Crystal & Symmetry & Theory & Remark & ΔHf [eV atom⁻¹] \\
\hline
Rb5CuBi2 & R-3m & DFT (PBEsol) & - & -0.3 \\
TaAl6 & I4/mmm & MACE-MPA-0 (machine-learned potential) & - & 0.0 \\
CaLaCo4Ge4 & P4/mmm & DFT (PBEsol) & - & -0.6 \\
FeNi3B2 & C2 & DFT (PBEsol) & - & -0.3 \\
Mg2Sc2MnS6 & C2/m & optPBE-vdW & doubtful: it includes the strain energy of another functional's geometry & -1.7 \\
Ta3Si5Ge & C2 & DFT (PBEsol) & - & -0.5 \\
AgNbSe3 & Cmcm & SG4 & doubtful: it includes the strain energy of another functional's geometry & -0.6 \\
MnFeAs & F-43m & DFT (r2SCAN) & doubtful & -0.1 \\